crystal, system, method, remark, result
clean Au(111), "band of the antisymmetric Si-C stretch of CH3 bonded to Si (mixed with the rock of CH3 bonded to Si; one mode per cell) at the reacting site after the step SiMe3(NMe2) → SiMe3* + NMe2*, lateral cell size 1.2 nm²", rev-vdW-DF2, the real surface's full reconstruction is left out; the product may have lower forms, average length of the stretching bonds 1.884 angstrom
clean Ru(0001), "band of the Ru-C stretch of C bonded to O and Ru (one mode per cell) at the reacting site after the step W(CO)6 → W(CO)5* + CO*, lateral cell size 1.0 nm²", rev-vdW-DF2, the product may have lower forms, average length of the stretching bonds 1.894 angstrom
Q³ α-cristobalite SiO2(101) surface (4.9 SiOH nm⁻²), "band of the antisymmetric C-H stretch of CH3 bonded to C (2 modes per cell) at the reacting site after the step O-MoCl4* + AlEt3 → O-MoEtCl3* + AlEt2Cl (earlier: MoCl5 binds at O-H and loses Cl as HCl), lateral cell size 1.6 nm²", DFT-PBEsol, another conformer than in r2SCAN+rVV10; the product may have lower forms, average length of the stretching bonds 1.103 angstrom
"AlN(10-10), with one NH2 on each top Al and one H on each top N", "band of the antisymmetric Hf-N stretch of NH2 bonded to Hf (mixed with the torsion of NH2 bonded to Al; wag of NH2 bonded to Al; one mode per cell) at the reacting site after the step N-H* + N-Hf(NH2)3* → (N)2Hf(NH2)2* + NH3 (earlier: HfCl4 binds at N-H and loses Cl as HCl, then NH3 replaces the grafted group's Cl with NH2, releasing HCl (three times)), 0.9 nm² cell", DFT-PBEsol, the product may have lower forms, average length of the stretching bonds 2.068 angstrom
clean Mo(110), "band of the antisymmetric C-H stretch of CH3 bonded to Ga (2 modes per cell) at the reacting site after the step GaMe3 → GaMe2* + Me*, lateral cell size 1.1 nm²", r²SCAN+rVV10, the product may have lower forms, average length of the stretching bonds 1.092 angstrom; longitudinal Cartesian force constant between the bonded atoms 30.7 eV/Å²
"(001) face of silicon (2×1 structure, rest of the surface covered with H)", "band of the Ge-B stretch of BH2 bonded to Ge and Si (mixed with the Si-B stretch of BH2 bonded to Ge and Si; one mode per cell) at the reacting site after the step B2H6(g) → BH3* + BH3(g) (at the two atoms of one dimer (bare Si and bare Ge)), lateral cell size 2.4 nm²", rev-vdW-DF2, the product may have lower forms, average length of the stretching bonds 2.137 angstrom
bare Rh(111), "band of the C-C stretch of CH bonded to two C and Co (the lower in wavenumber of 2 such; one mode per cell) at the reacting site after the step CoCp(CO)2 → Co(C5H5)(CO)* + CO*, 1.0 nm² cell", r²SCAN+rVV10, the product may have lower forms, average length of the stretching bonds 1.426 angstrom; longitudinal Cartesian force constant between the bonded atoms 27.7 eV/Å²
amorphous HfO2 surface with 6.7 OH groups per nm², "band of the O-H stretch of hydrogen-bonded OH bonded to two Hf (one mode per cell) at the reacting site after the step O-H* + SiMe3(NMe2) → O-SiMe3* + HNMe2, lateral cell size 1.2 nm²", r²SCAN+rVV10, "one small patch, and a learned potential made the glass; the product may have lower forms", average length of the stretching bonds 0.982 angstrom; longitudinal Cartesian force constant between the bonded atoms 41.2 eV/Å²; hydrogen-to-oxygen distance in the hydrogen bond 2.04 angstrom
β-Si3N4(0001) with NH2 and NH coverages of 6.0 and 6.0 nm⁻², "band of the N-H stretch of weakly hydrogen-bonded NH bonded to two Si (one mode per cell) at the reacting site after the step Ru(dmbd)(CO)3 → Ru(dmbd)(CO)2* + CO (dmbd = 2,3-dimethylbutadiene), lateral cell size 1.5 nm²", r²SCAN+rVV10, the product may have lower forms, average length of the stretching bonds 1.017 angstrom; longitudinal Cartesian force constant between the bonded atoms 39.5 eV/Å²; hydrogen-to-nitrogen distance in the hydrogen bond 2.37 angstrom
clean Ir(111), "band of the antisymmetric C-H stretch of CH3 bonded to C (mixed with the symmetric C-H stretch of CH2 bonded to C and Ir; 2 modes per cell) at the reacting site before the step Et* + H* → C2H6 (earlier: C2H6 dissociates at a bond to H), lateral cell size 1.0 nm²", rev-vdW-DF2, -, average length of the stretching bonds 1.108 angstrom
clean GaN(10-10), "band of the O-H stretch of weakly hydrogen-bonded OH bonded to Ga (one mode per cell) at the reacting site after the step H2O(g) → OH* + H* (at two bonded surface atoms (bare Ga and bare N)), lateral cell size 1.3 nm²", DFT-PBEsol, the product may have lower forms, average length of the stretching bonds 0.978 angstrom
clean Cu(111), "band of the C-H stretch of CH3 bonded to N (mixed with the symmetric C-H stretch of CH3 bonded to Si; 2 modes per cell) at the reacting site after the step SiMe3(NMe2) → SiMe3* + NMe2*, lateral cell size 0.9 nm²", rev-vdW-DF2, the product may have lower forms, average length of the stretching bonds 1.109 angstrom
amorphous InGaZnO4 surface with 6.9 OH groups per nm², "band of the O-H stretch of hydrogen-bonded OH bonded to two Zn (the higher in wavenumber of 2 such; one mode per cell) at the reacting site after the step O-MoO2Cl* + H2O → O-MoO2(OH)* + HCl (earlier: MoO2Cl2 binds at O-H and loses Cl as HCl), lateral cell size 1.2 nm²", r²SCAN+rVV10, "one small patch, and a learned potential made the glass; the product may have lower forms", average length of the stretching bonds 0.965 angstrom; longitudinal Cartesian force constant between the bonded atoms 48.0 eV/Å²; hydrogen-to-oxygen distance in the hydrogen bond 2.17 angstrom
"GaAs(110), clean surface", "band of the Ga-Cl stretch of Cl bonded to Ga (one mode per cell) at the reacting site after the step MoO2Cl2 → MoO2Cl* + Cl*, lateral cell size 1.4 nm²", r²SCAN+rVV10, the product may have lower forms, average length of the stretching bonds 2.186 angstrom; longitudinal Cartesian force constant between the bonded atoms 10.6 eV/Å²
clean Al(111), "band of the symmetric Ru-Al stretch of Al bonded to eight Al and Ru (mixed with the motion of the slab's own bonds; one mode per cell) at the reacting site after the step RuCp2 → Ru(C5H5)* + C5H5*, lateral cell size 1.1 nm²", rev-vdW-DF2, the product may have lower forms, average length of the stretching bonds 2.385 angstrom